DFT results

With r2SCAN, we obtain for substitutional Al on the Ni site (site 2 of 2) in Ni2Si2TiW (P21/m) (1 out of 8) a substitution energy of 1.01 eV. Calculations on substitutional S on the P site (site 3 of 4) in As3Ga2In5P4 (Cm) (1 out of 12) with LDA (remark: doubtful) yield a substitution energy of -0.26 eV. Calculations on substitutional Ag on the Pd site (5-fold site) in Ba2Ga4Pd3Pt (C222) (1 out of 9) with PET-OMat-S (machine-learned potential) yield a substitution energy of 0.99 eV. With PET-MAD-S 1.6 (machine-learned potential), we obtain for substitutional Mg on the Ti site in tetragonal Be12Ti (1 out of 4) a substitution energy of 2.28 eV. Calculations on Tl substituting for Al in SrRhAl4Si2 (P4/mmm) (1 in 16) with optB88-vdW (remark: doubtful: it includes the strain energy of another functional's geometry) yield a substitution energy of 1.80 eV. With r2SCAN, we obtain for substitutional Sn on the As site (site 1 of 3) in As3In6NP2 (P1) (1 out of 12) (remark: doubtful) a substitution energy of 1.96 eV. Calculations on substitutional Ga on the Ge site (site 4 of 5) in Ge15Si (Fmm2) (1 out of 30) with SOGGA (remark: doubtful: it includes the strain energy of another functional's geometry) yield a substitution energy of 0.16 eV. Calculations on substitutional Li on the Ag site (next to 8 Ag and 4 Au) in Ag3Au2 (I4/mmm) (1 out of 15) with r²SCAN+SOC (remark: doubtful: it includes the strain energy of another functional's geometry) yield a substitution energy of -0.73 eV. Calculations on substitutional P on the C site (next to 4 Ge) in C2Ge5Sn (Cm) (1 out of 8) with HSE06 yield a substitution energy of -1.50 eV. Calculations on substitutional La on the Sr site in AuMg2Sr (Cmcm) (1 out of 8) with r2SCAN yield a substitution energy of -0.15 eV. With PBEsol, we obtain for In substituting for Ge (site 4 of 6) in SnGe11 (C2) (1 in 22) a substitution energy of 0.54 eV. Calculations on substitutional Se on the O site in Cu3OTi3 (Fd-3m) (1 out of 4) with r2SCAN yield a substitution energy of 5.36 eV. With r2SCAN, we obtain for substitutional Zn on the Rh site in Ir9Mn2Rh (P4/mmm) (1 out of 4) a substitution energy of -0.05 eV. Calculations on substitutional In on the Bi site in BiGa5Sr5 (P-6m2) (1 out of 4) with PBEsol yield a substitution energy of 1.10 eV. With r²SCAN+D3(BJ)-ATM, we obtain for substitutional N on the O site in Cs2F4O2Te (C2/m) (1 out of 8) a substitution energy of 4.83 eV. Calculations on Sn substituting for Ga in SrAg3Ga2 (P6/mmm) (1 in 12) with HSE06 yield a substitution energy of 0.12 eV. With PBEsol, we obtain for substitutional Sn on the Ta site in MAX-phase CGaTa2 (1 out of 16) a substitution energy of 4.25 eV. With r2SCAN, we obtain for substitutional Sb on the Se site (site 4 of 5) in Mo3S3Se5V (P3m1) (1 out of 15) (remark: doubtful: it includes the strain energy of another functional's geometry) a substitution energy of 2.17 eV. With r2SCAN, we obtain for Au substituting for Al in Mn2CoAl (F-43m) (1 in 8) (remark: doubtful) a substitution energy of 1.26 eV. With HSE06, we obtain for substitutional Sr on the La site in monoclinic LaO4Ta (P21/c) (1 out of 4) (remark: doubtful: it includes the strain energy of another functional's geometry) a substitution energy of 4.52 eV. Calculations on substitutional Mn on the Al site (next to 1 C and 3 N) in Al6C3N2 (R-3m) (1 out of 24) with LDA (remark: doubtful: it includes the strain energy of another functional's geometry) yield a substitution energy of 3.09 eV. Calculations on S substituting for Te in Cu2ZnAlTe4 (I-42m) (1 in 16) with HSE06 yield a substitution energy of -0.50 eV. With HSE06, we obtain for substitutional Cu on the Mg site in MgRhRuZr (P4mm) (1 out of 8) a substitution energy of 1.42 eV. With PBEsol, we obtain for substitutional Pt on the Mo site (site 2 of 2) in MoN (P63/mmc) (1 out of 16) a substitution energy of 4.54 eV. With HSE06, we obtain for substitutional Bi on the Se site (site 1 of 3) in Cd3Mg2Se5 (I-4m2) (1 out of 25) (remark: doubtful: it includes the strain energy of another functional's geometry) a substitution energy of 3.14 eV. With vdW-DF3-opt2, we obtain for substitutional Te on the As site (site 1 of 2) in As2B4PSb (Cm) (1 out of 12) a substitution energy of 2.34 eV. Calculations on substitutional As on the Si site (site 3 of 3) in 5H-AlCaSi (1 out of 20) with PBEsol (remark: doubtful) yield a substitution energy of -0.50 eV. Calculations on substitutional Hg on the Cu site (site 1 of 2) in enargite AsCu3S4 (1 out of 12) with HSE06 yield a substitution energy of 1.57 eV. Calculations on Au substituting for Cd (site 4 of 4) in Cd4ZnS4Te (R3m) (1 in 16) with SevenNet-l3i5 (machine-learned potential) yield a substitution energy of 1.90 eV. With HSE06, we obtain for substitutional Zr on the Ta site in Ba3O8Ta2 (R-3m) (1 out of 4) (remark: doubtful: it includes the strain energy of another functional's geometry) a substitution energy of 3.29 eV. With SevenNet-l3i5 (machine-learned potential), we obtain for substitutional Ta on the Nb site in Co4NbNi (F-43m) (1 out of 4) a substitution energy of -0.28 eV. Calculations on substitutional Au on the Tl site in Cs2F6NaTl (Fm-3m) (1 out of 4) with PBEsol yield a substitution energy of 3.83 eV.